{"formula": "La₃AuN", "sg": "Cmcm, No. 63", "xc": "r2SCAN+rVV10", "nitrogen 2p occupation number per atom": 3.9, "band center ε_2p − EF of occupied N states [eV]": -3.01}
{"formula": "Li₄CrVTe₂O₁₂", "sg": "P1, No. 1", "xc": "r²SCAN", "chromium 3d occupation number per atom": 4.1, "DOS-weighted average of E − E_VBM over occupied Cr 3d states [eV]": -2.17, "vanadium 3d occupation number per atom": 2.9, "DOS-weighted average of E − E_VBM over occupied V 3d states [eV]": -5.23, "tellurium 5s occupation number per atom": 0.7, "DOS-weighted average of E − E_VBM over occupied Te 5s states [eV]": -10.81}